Computed values

We ran DFT-PBEsol on an individual platinum atom adsorbed on the (0001) surface of titanium under an equibiaxial compressive strain of 1.5% (remark: the program warned about an electronic state) and found that its minimum adatom–Ti distance in the ground-state adsorption geometry is 2.44 Å, its elevation above the unadsorbed surface's outermost atom at the energetically lowest site is 1.71 Å and its absolute value of the Hirshfeld-projected spin moment on the adatom, most stable site is 0.01 μB.